First-principles data

triclinic CoVO3 (P-1) | r²SCAN+U shifted to the HSE06 gap | direct absorption onset at α = 1 μm⁻¹: 2.77 eV | calculated offset of the absorption onset above the band gap: 0.03 eV | direct absorption onset at α = 10 μm⁻¹: 3.69 eV | α_dir(589 nm): 0.00 per μm | ideal solar conversion efficiency of a 0.5 micron thick PV cell without phonon-assisted absorption: 7.2 %
tetragonal Cs2YbBr2F2 (I4/mmm) | r²SCAN+rVV10 shifted to the HSE06 gap | direct absorption onset at α = 1 μm⁻¹: 4.12 eV | calculated offset of the absorption onset above the band gap: 1.22 eV | direct absorption onset at α = 10 μm⁻¹: 4.25 eV | α_dir(589 nm): 0.00 per μm | ideal solar conversion efficiency of a 0.5 micron thick PV cell without phonon-assisted absorption: 1.1 %
orthorhombic RbK2AuO2 (Pnnm) | r²SCAN shifted to the HSE06 gap | direct absorption onset at α = 1 μm⁻¹: 3.27 eV | calculated offset of the absorption onset above the band gap: 0.08 eV | direct absorption onset at α = 10 μm⁻¹: 4.58 eV | α_dir(589 nm): 0.00 per μm | ideal solar conversion efficiency of a 0.5 micron thick PV cell without phonon-assisted absorption: 2.4 %
trigonal AcZrRuO6 (P312) | r²SCAN shifted to the HSE06 gap | direct absorption onset at α = 1 μm⁻¹: 3.01 eV | calculated offset of the absorption onset above the band gap: 0.11 eV | direct absorption onset at α = 10 μm⁻¹: 3.17 eV | α_dir(589 nm): 0.00 per μm | ideal solar conversion efficiency of a 0.5 micron thick PV cell without phonon-assisted absorption: 3.9 %